Compound, Space group, Case, Method, Result, experimental value
tetragonal Nb2S, P4/mmm, -, rev-vdW-DF2, volumetric mass density 7.13 g/cm^3; signed distance to the hull of all other phases (positive above) 58 meV/atom; density of states at the Fermi level 0.61 per eV per atom, -
orthorhombic HfLaSi4C2N5, Cmc21, -, DFT-r2SCAN, volumetric mass density 5.79 g/cm^3; signed distance to the hull of all other phases (positive above) 22 meV/atom; atomisation energy per atom 6.46 eV per atom, -
NiAs-type SnIr, -, -, DFT-r2SCAN, volumetric mass density 13.30 g/cm^3; signed distance to the hull of all other phases (positive above) -20 meV/atom; atomisation energy per atom 5.45 eV per atom; density of states at the Fermi level 0.37 per eV per atom, -
tetragonal Be2Os2Sr, I4/mmm, -, SCAN, volumetric mass density 9.66 g/cm^3; density of states at the Fermi level 0.69 per eV per atom, -
orthorhombic Mg3Se4, P21212, -, r2SCAN+rVV10, volumetric mass density 3.80 g/cm^3; atomisation energy per atom 3.48 eV per atom, -
cubic Laves phase Co2Lu, -, nonmagnetic calculation, DFT-r2SCAN, volumetric mass density 11.66 g/cm^3; atomisation energy per atom 4.63 eV per atom; density of states at the Fermi level 0.975 per eV per atom, -
rhombohedral NOF3, R3m, -, r2SCAN+rVV10, volumetric mass density 2.16 g/cm^3; signed distance to the hull of all other phases (positive above) 11 meV/atom; atomisation energy per atom 2.65 eV per atom, -
tetragonal CuNb2, P4/nmm, -, DFT-r2SCAN, volumetric mass density 8.59 g/cm^3; atomisation energy per atom 5.52 eV per atom; density of states at the Fermi level 0.699 per eV per atom, -
Rb2MnZr3O2F12, Imm2, -, r2SCAN+U+rVV10, volumetric mass density 4.27 g/cm^3; signed distance to the hull of all other phases (positive above) 60 meV/atom, -
orthorhombic NbPo3, Cmcm, -, r2SCAN+rVV10, volumetric mass density 10.16 g/cm^3; signed distance to the hull of all other phases (positive above) 8 meV/atom; atomisation energy per atom 3.73 eV per atom; density of states at the Fermi level 0.53 per eV per atom, -
rhombohedral CoScB2O6, R-3, -, DFT-r2SCAN, volumetric mass density 4.14 g/cm^3; signed distance to the hull of all other phases (positive above) 41 meV/atom; atomisation energy per atom 6.39 eV per atom, -
monoclinic VMnF4, P2/m, -, r2SCAN+U, volumetric mass density 3.85 g/cm^3; signed distance to the hull of all other phases (positive above) 30 meV/atom, -
rhombohedral Be3LiNOF8, R3, -, r2SCAN+D3, volumetric mass density 1.70 g/cm^3; signed distance to the hull of all other phases (positive above) 39 meV/atom, -
trigonal W3ZrO8, P3m1, -, r2SCAN+U, volumetric mass density 9.12 g/cm^3; signed distance to the hull of all other phases (positive above) 120 meV/atom, -
orthorhombic Pb2SiS4, Fddd, -, r2SCAN+rVV10, volumetric mass density 5.20 g/cm^3; signed distance to the hull of all other phases (positive above) 43 meV/atom; atomisation energy per atom 4.04 eV per atom, "Pb2SiS4 (monoclinic, P21/c): density = 5.44 g/cm³ (directly measured density)"
rhombohedral BeSc3B5, R32, -, r2SCAN+rVV10, volumetric mass density 3.46 g/cm^3; signed distance to the hull of all other phases (positive above) 66 meV/atom; atomisation energy per atom 6.05 eV per atom; density of states at the Fermi level 0.31 per eV per atom, -